Relaxed structures from a DFT study of H2O2 adsorbed on Mo(110) precovered with 4.5 N(CH3)2 per nm²

They can include metastable forms and reference structures, such as a clean host or a free molecule. Learned potentials proposed many of the starting structures, and made any amorphous part.

A slab (C10H32Mo64N5O2), relaxed in rev-vdW-DF2 with the first 32 atoms held:
113
Lattice="10.9074 0 0 -3.6358 10.2836 0 0 0 27.5" pbc="T T F"
Mo 0 0 6
Mo 2.727 0 6
Mo 5.454 0 6
Mo 8.181 0 6
Mo -0.909 2.571 6
Mo 1.818 2.571 6
Mo 4.545 2.571 6
Mo 7.272 2.571 6
Mo -1.818 5.142 6
Mo 0.909 5.142 6
Mo 3.636 5.142 6
Mo 6.363 5.142 6
Mo -2.727 7.713 6
Mo 0 7.713 6
Mo 2.727 7.713 6
Mo 5.454 7.713 6
Mo 0.909 1.285 8.226
Mo 3.636 1.285 8.226
Mo 6.363 1.285 8.226
Mo 9.089 1.285 8.226
Mo 0 3.856 8.226
Mo 2.727 3.856 8.226
Mo 5.454 3.856 8.226
Mo 8.181 3.856 8.226
Mo -0.909 6.427 8.226
Mo 1.818 6.427 8.226
Mo 4.545 6.427 8.226
Mo 7.272 6.427 8.226
Mo -1.818 8.998 8.226
Mo 0.909 8.998 8.226
Mo 3.636 8.998 8.226
Mo 6.363 8.998 8.226
Mo 2.706 0.014 10.437
Mo -0.889 2.557 10.445
Mo 1.84 2.558 10.432
Mo 6.356 5.137 10.448
Mo 0.022 7.709 10.447
Mo 2.729 7.714 10.45
Mo 5.437 0.022 10.488
Mo 8.15 0.032 10.493
Mo 10.877 0.024 10.468
Mo 7.302 2.532 10.502
Mo 4.544 2.56 10.49
Mo 0.92 5.147 10.466
Mo 3.624 5.152 10.471
Mo 9.081 5.151 10.461
Mo -2.716 7.695 10.462
Mo 5.472 7.701 10.46
Mo -0.015 3.818 12.514
Mo 8.171 3.809 12.546
Mo -1.814 9.019 12.526
Mo 5.494 3.864 12.553
Mo 4.631 6.426 12.577
Mo 0.912 8.956 12.554
Mo 3.612 9.002 12.555
Mo 6.378 8.975 12.554
Mo 0.916 1.23 12.663
Mo 3.584 1.38 12.657
Mo 2.735 3.952 12.695
Mo -0.914 6.347 12.664
Mo 1.776 6.442 12.665
Mo 7.318 6.501 12.719
Mo 6.291 1.255 12.918
Mo 9.07 1.265 12.915
N -0.224 1.33 14.501
N 4.657 1.337 14.53
N 2.4 5.401 14.468
N -2.172 6.451 14.463
H 4.383 9.001 14.504
N 7.658 0.871 14.572
H 4.534 5.761 14.598
H -0.265 3.45 14.691
H -1.787 8.549 14.737
H 8.611 4.351 14.791
H 4.896 3.431 14.883
H 0.92 9.503 14.875
H 0.353 5.255 15.008
H 6.999 9.537 14.97
C 3.588 5.835 15.202
C 4.023 9.822 15.19
C 0.01 2.547 15.272
H 7.344 2.832 15.325
C -1.9 7.611 15.322
C -0.036 0.222 15.442
C 4.355 0.184 15.389
C 4.457 2.534 15.363
C 8.591 5.298 15.363
H 6.038 7.178 15.387
H 3.38 2.735 15.532
C 1.328 5.437 15.477
H 1.07 2.627 15.575
H 3.478 6.859 15.596
H 3.043 9.549 15.605
H 3.29 0.185 15.692
C 7.563 1.822 15.692
H 1.013 0.176 15.797
H 7.641 5.336 15.925
H -0.949 7.47 15.873
H 1.289 6.436 15.955
H -2.713 7.794 16.049
H 4.762 9.751 16.005
H -1.481 5.242 16.092
H 3.8 5.168 16.061
H -0.613 2.596 16.189
H 4.965 0.193 16.316
H 10.229 0.345 16.335
H 8.501 1.837 16.273
H 1.505 4.693 16.28
O 5.874 7.578 16.288
H 6.761 1.522 16.388
H 4.939 2.428 16.355
O 5.847 6.403 17.17
H 6.676 6.542 17.669

A slab (C10H32Mo64N5O2), relaxed in rev-vdW-DF2 with the first 32 atoms held:
113
Lattice="10.9074 0 0 -3.6358 10.2836 0 0 0 27.5" pbc="T T F"
Mo 0 0 6
Mo 2.727 0 6
Mo 5.454 0 6
Mo 8.181 0 6
Mo -0.909 2.571 6
Mo 1.818 2.571 6
Mo 4.545 2.571 6
Mo 7.272 2.571 6
Mo -1.818 5.142 6
Mo 0.909 5.142 6
Mo 3.636 5.142 6
Mo 6.363 5.142 6
Mo -2.727 7.713 6
Mo 0 7.713 6
Mo 2.727 7.713 6
Mo 5.454 7.713 6
Mo 0.909 1.285 8.226
Mo 3.636 1.285 8.226
Mo 6.363 1.285 8.226
Mo 9.089 1.285 8.226
Mo 0 3.856 8.226
Mo 2.727 3.856 8.226
Mo 5.454 3.856 8.226
Mo 8.181 3.856 8.226
Mo -0.909 6.427 8.226
Mo 1.818 6.427 8.226
Mo 4.545 6.427 8.226
Mo 7.272 6.427 8.226
Mo -1.818 8.998 8.226
Mo 0.909 8.998 8.226
Mo 3.636 8.998 8.226
Mo 6.363 8.998 8.226
Mo 2.706 0.014 10.437
Mo -0.889 2.557 10.445
Mo 1.84 2.558 10.432
Mo 6.357 5.138 10.448
Mo 0.022 7.71 10.447
Mo 2.729 7.715 10.45
Mo 5.437 0.023 10.488
Mo 8.15 0.033 10.493
Mo 10.877 0.025 10.468
Mo 7.303 2.533 10.502
Mo 4.544 2.561 10.489
Mo 0.921 5.148 10.466
Mo 3.624 5.153 10.471
Mo 9.081 5.152 10.461
Mo -2.716 7.695 10.463
Mo 5.472 7.702 10.459
Mo -0.014 3.818 12.514
Mo 8.173 3.81 12.545
Mo -1.813 9.02 12.526
Mo 5.495 3.865 12.553
Mo 4.631 6.428 12.575
Mo 0.912 8.957 12.554
Mo 3.611 9.003 12.555
Mo 6.378 8.975 12.554
Mo 0.916 1.23 12.663
Mo 3.585 1.383 12.657
Mo 2.736 3.955 12.695
Mo -0.912 6.349 12.664
Mo 1.776 6.443 12.667
Mo 7.319 6.502 12.719
Mo 6.291 1.258 12.917
Mo 9.069 1.266 12.915
N -0.227 1.326 14.5
N 4.659 1.359 14.53
N 2.406 5.403 14.468
N -2.169 6.455 14.463
H 4.378 9.003 14.506
N 7.656 0.874 14.573
H 4.54 5.774 14.595
H -0.26 3.445 14.695
H -1.787 8.554 14.737
H 8.616 4.355 14.792
H 4.922 3.455 14.867
H 0.902 9.532 14.894
H 0.364 5.242 15.015
H 6.988 9.531 14.964
C 3.594 5.846 15.198
C 4.014 9.824 15.19
C 0.01 2.54 15.276
H 7.355 2.836 15.325
C -1.896 7.616 15.321
C -0.045 0.214 15.439
C 4.35 0.218 15.402
C 4.468 2.567 15.35
C 8.597 5.302 15.364
H 6.042 7.18 15.395
H 3.393 2.784 15.511
C 1.338 5.428 15.481
H 1.069 2.616 15.581
H 3.478 6.871 15.589
H 3.03 9.553 15.598
H 3.286 0.233 15.709
C 7.564 1.825 15.693
H 1.002 0.164 15.798
H 7.648 5.34 15.928
H -0.943 7.476 15.869
H 1.295 6.425 15.963
H 4.746 9.751 16.012
H -1.474 5.247 16.092
H 3.811 5.184 16.06
H -2.707 7.798 16.05
H -0.615 2.589 16.191
H 4.963 0.23 16.327
H 10.216 0.337 16.33
H 8.499 1.832 16.279
H 4.943 2.466 16.346
H 1.523 4.682 16.28
O 5.876 7.58 16.296
H 6.756 1.531 16.385
O 5.852 6.406 17.18
H 6.683 6.547 17.676

A slab (C10H32Mo64N5O2), relaxed in rev-vdW-DF2 with the first 32 atoms held:
113
Lattice="10.9074 0 0 -3.6358 10.2836 0 0 0 27.5" pbc="T T F"
Mo 0 0 6
Mo 2.727 0 6
Mo 5.454 0 6
Mo 8.181 0 6
Mo -0.909 2.571 6
Mo 1.818 2.571 6
Mo 4.545 2.571 6
Mo 7.272 2.571 6
Mo -1.818 5.142 6
Mo 0.909 5.142 6
Mo 3.636 5.142 6
Mo 6.363 5.142 6
Mo -2.727 7.713 6
Mo 0 7.713 6
Mo 2.727 7.713 6
Mo 5.454 7.713 6
Mo 0.909 1.285 8.226
Mo 3.636 1.285 8.226
Mo 6.363 1.285 8.226
Mo 9.089 1.285 8.226
Mo 0 3.856 8.226
Mo 2.727 3.856 8.226
Mo 5.454 3.856 8.226
Mo 8.181 3.856 8.226
Mo -0.909 6.427 8.226
Mo 1.818 6.427 8.226
Mo 4.545 6.427 8.226
Mo 7.272 6.427 8.226
Mo -1.818 8.998 8.226
Mo 0.909 8.998 8.226
Mo 3.636 8.998 8.226
Mo 6.363 8.998 8.226
Mo 2.707 0.014 10.436
Mo -0.889 2.556 10.445
Mo 1.84 2.557 10.433
Mo 6.357 5.136 10.448
Mo 0.02 7.708 10.448
Mo 2.727 7.713 10.448
Mo 5.437 0.022 10.489
Mo 8.149 0.031 10.491
Mo 10.877 0.024 10.467
Mo 7.302 2.531 10.504
Mo 4.545 2.559 10.491
Mo 0.92 5.146 10.466
Mo 3.624 5.151 10.471
Mo 9.08 5.151 10.462
Mo -2.718 7.694 10.463
Mo 5.472 7.701 10.457
Mo -0.019 3.817 12.516
Mo 8.168 3.806 12.547
Mo -1.815 9.021 12.526
Mo 5.495 3.863 12.553
Mo 4.628 6.427 12.569
Mo 0.911 8.955 12.552
Mo 3.611 8.999 12.553
Mo 6.378 8.973 12.553
Mo 0.916 1.231 12.663
Mo 3.586 1.381 12.659
Mo 2.737 3.953 12.695
Mo -0.914 6.341 12.665
Mo 1.773 6.44 12.665
Mo 7.319 6.507 12.723
Mo 6.293 1.251 12.921
Mo 9.067 1.258 12.916
N -0.229 1.34 14.496
N 4.661 1.348 14.532
N 2.403 5.399 14.467
N -2.167 6.472 14.467
H 4.387 8.971 14.502
N 7.662 0.843 14.577
H 4.537 5.806 14.597
H -0.31 3.459 14.68
H -1.755 8.577 14.708
H 8.523 4.39 14.842
H 4.907 3.444 14.873
H 0.914 9.518 14.885
H 0.361 5.234 15.014
H 7.011 9.553 14.969
C 3.586 5.859 15.193
C 4.026 9.789 15.19
C -0.009 2.563 15.262
H 7.372 2.803 15.339
C -1.861 7.642 15.3
C -0.037 0.24 15.446
C 4.358 0.201 15.398
C 4.469 2.55 15.36
C 8.58 5.344 15.396
H 3.394 2.755 15.535
C 1.334 5.428 15.478
H 6.232 7.479 15.478
H 1.05 2.662 15.557
H 3.452 6.88 15.585
H 3.043 9.516 15.602
H 3.295 0.21 15.707
C 7.572 1.788 15.702
H 1.01 0.202 15.809
H -0.896 7.5 15.828
H 7.656 5.452 15.995
H 1.287 6.429 15.952
H 4.76 9.721 16.011
H 3.815 5.2 16.056
H -1.468 5.262 16.093
H -2.641 7.845 16.055
H -0.628 2.605 16.182
H 4.974 0.21 16.321
H 10.221 0.359 16.333
H 8.505 1.785 16.292
H 4.958 2.448 16.349
H 1.522 4.691 16.285
O 5.805 7.168 16.323
H 6.76 1.496 16.39
O 6.328 8.098 17.335
H 6.818 7.471 17.902

A slab (C10H32Mo64N5O2), relaxed in rev-vdW-DF2 with the first 32 atoms held:
113
Lattice="10.9074 0 0 -3.6358 10.2836 0 0 0 27.5" pbc="T T F"
Mo 0 0 6
Mo 2.727 0 6
Mo 5.454 0 6
Mo 8.181 0 6
Mo -0.909 2.571 6
Mo 1.818 2.571 6
Mo 4.545 2.571 6
Mo 7.272 2.571 6
Mo -1.818 5.142 6
Mo 0.909 5.142 6
Mo 3.636 5.142 6
Mo 6.363 5.142 6
Mo -2.727 7.713 6
Mo 0 7.713 6
Mo 2.727 7.713 6
Mo 5.454 7.713 6
Mo 0.909 1.285 8.226
Mo 3.636 1.285 8.226
Mo 6.363 1.285 8.226
Mo 9.089 1.285 8.226
Mo 0 3.856 8.226
Mo 2.727 3.856 8.226
Mo 5.454 3.856 8.226
Mo 8.181 3.856 8.226
Mo -0.909 6.427 8.226
Mo 1.818 6.427 8.226
Mo 4.545 6.427 8.226
Mo 7.272 6.427 8.226
Mo -1.818 8.998 8.226
Mo 0.909 8.998 8.226
Mo 3.636 8.998 8.226
Mo 6.363 8.998 8.226
Mo 2.706 0.014 10.437
Mo -0.889 2.556 10.447
Mo 1.839 2.558 10.431
Mo 6.357 5.138 10.448
Mo 0.021 7.709 10.448
Mo 2.728 7.714 10.45
Mo 5.436 0.022 10.487
Mo 8.149 0.032 10.492
Mo 10.877 0.024 10.467
Mo 7.303 2.532 10.503
Mo 4.544 2.56 10.489
Mo 0.92 5.147 10.466
Mo 3.624 5.151 10.47
Mo 9.08 5.151 10.462
Mo -2.717 7.695 10.464
Mo 5.472 7.702 10.457
Mo -0.014 3.817 12.516
Mo 8.173 3.811 12.546
Mo -1.816 9.02 12.528
Mo 5.495 3.864 12.551
Mo 4.628 6.428 12.571
Mo 0.911 8.956 12.553
Mo 3.611 9 12.553
Mo 6.374 8.975 12.552
Mo 0.914 1.229 12.666
Mo 3.584 1.382 12.656
Mo 2.736 3.954 12.694
Mo -0.911 6.347 12.664
Mo 1.775 6.442 12.668
Mo 7.318 6.503 12.721
Mo 6.29 1.256 12.915
Mo 9.071 1.26 12.916
N -0.225 1.32 14.509
N 4.659 1.355 14.529
N 2.418 5.403 14.469
N -2.171 6.457 14.457
H 4.359 9.008 14.517
N 7.656 0.879 14.573
H 4.555 5.771 14.586
H -0.274 3.439 14.703
H -1.798 8.562 14.723
H 8.584 4.362 14.799
H 4.923 3.45 14.866
H 0.911 9.527 14.893
H 0.377 5.241 15.021
H 6.997 9.528 14.976
C 3.61 5.849 15.189
C 4.013 9.836 15.2
C 0.012 2.538 15.281
C 4.469 2.562 15.35
H 7.347 2.845 15.316
C -1.898 7.623 15.309
C 4.352 0.213 15.399
C 8.594 5.311 15.368
C -0.037 0.213 15.45
H 3.394 2.779 15.511
C 1.353 5.43 15.484
H 1.074 2.622 15.574
H 3.487 6.874 15.577
H 5.888 7.36 15.59
H 3.034 9.574 15.627
H 3.287 0.222 15.701
C 7.563 1.837 15.687
H 1.012 0.165 15.806
H -0.939 7.489 15.85
H 7.664 5.378 15.958
H 1.308 6.428 15.964
H -2.7 7.789 16.049
H 4.751 9.773 16.017
H -1.462 5.246 16.077
H 3.833 5.194 16.056
H -0.603 2.583 16.204
H 4.96 0.228 16.326
H 10.227 0.343 16.345
H 8.502 1.854 16.268
H 4.944 2.46 16.345
H 1.541 4.686 16.285
H 6.761 1.542 16.385
O 6.064 6.969 16.486
O 5.12 7.692 17.352
H 5.75 8.195 17.904

A slab (C10H32Mo64N5O2), relaxed in rev-vdW-DF2 with the first 32 atoms held:
113
Lattice="10.9074 0 0 -3.6358 10.2836 0 0 0 27.5" pbc="T T F"
Mo 0 0 6
Mo 2.727 0 6
Mo 5.454 0 6
Mo 8.181 0 6
Mo -0.909 2.571 6
Mo 1.818 2.571 6
Mo 4.545 2.571 6
Mo 7.272 2.571 6
Mo -1.818 5.142 6
Mo 0.909 5.142 6
Mo 3.636 5.142 6
Mo 6.363 5.142 6
Mo -2.727 7.713 6
Mo 0 7.713 6
Mo 2.727 7.713 6
Mo 5.454 7.713 6
Mo 0.909 1.285 8.226
Mo 3.636 1.285 8.226
Mo 6.363 1.285 8.226
Mo 9.089 1.285 8.226
Mo 0 3.856 8.226
Mo 2.727 3.856 8.226
Mo 5.454 3.856 8.226
Mo 8.181 3.856 8.226
Mo -0.909 6.427 8.226
Mo 1.818 6.427 8.226
Mo 4.545 6.427 8.226
Mo 7.272 6.427 8.226
Mo -1.818 8.998 8.226
Mo 0.909 8.998 8.226
Mo 3.636 8.998 8.226
Mo 6.363 8.998 8.226
Mo 2.706 0.013 10.441
Mo -0.889 2.559 10.446
Mo 1.839 2.558 10.434
Mo 6.358 5.133 10.444
Mo 2.724 7.714 10.45
Mo 5.436 0.022 10.488
Mo 8.149 0.033 10.488
Mo 10.876 0.025 10.469
Mo 7.304 2.529 10.502
Mo 4.545 2.558 10.492
Mo 0.919 5.149 10.473
Mo 3.624 5.151 10.473
Mo 9.083 5.152 10.463
Mo -2.714 7.694 10.46
Mo 0.022 7.707 10.452
Mo 5.472 7.702 10.45
Mo -0.012 3.826 12.519
Mo 8.172 3.803 12.548
Mo -1.815 9.02 12.526
Mo 3.611 8.999 12.547
Mo 6.38 8.977 12.536
Mo 5.495 3.856 12.551
Mo 4.627 6.427 12.552
Mo 0.908 8.952 12.561
Mo 0.916 1.237 12.665
Mo 3.586 1.38 12.66
Mo 2.744 3.961 12.702
Mo -0.921 6.35 12.683
Mo 1.781 6.446 12.679
Mo 7.313 6.491 12.699
Mo 6.299 1.241 12.921
Mo 9.068 1.266 12.917
N 4.674 1.334 14.525
N -0.229 1.353 14.509
N 2.47 5.437 14.486
N -2.234 6.427 14.465
H 4.41 8.956 14.489
N 7.67 0.824 14.582
H 4.617 5.826 14.589
H -0.3 3.474 14.703
H 8.502 4.327 14.793
H -1.908 8.522 14.771
H 4.967 3.419 14.883
H 0.932 9.501 14.874
H 6.959 9.565 14.981
H 0.432 5.263 15.059
C 3.674 5.875 15.2
C 4.039 9.765 15.184
C 0.002 2.573 15.277
C -2.08 7.589 15.344
C -0.041 0.245 15.446
C 4.371 0.184 15.388
C 4.485 2.538 15.354
H 7.357 2.774 15.353
C 8.509 5.277 15.36
H 3.413 2.775 15.494
C 1.411 5.461 15.514
H 1.069 2.681 15.552
H 3.556 6.895 15.608
H 3.058 9.485 15.593
H 3.308 0.187 15.694
C 7.57 1.761 15.712
H 1.021 0.161 15.762
H 7.561 5.346 15.93
H 3.902 5.196 16.048
H 1.359 6.463 15.986
H -1.205 7.46 16.013
H 7.928 7.749 15.973
H 4.776 9.697 16.007
H -1.564 5.205 16.09
H -0.608 2.614 16.205
H 4.979 0.194 16.315
H 8.506 1.771 16.299
H 1.614 4.722 16.314
H 10.252 0.384 16.359
H 6.763 1.458 16.401
H 4.93 2.418 16.36
H 1.561 1.496 17.332
O 2.09 1.547 18.156
O 2.445 2.969 18.154
H 1.903 3.284 18.904
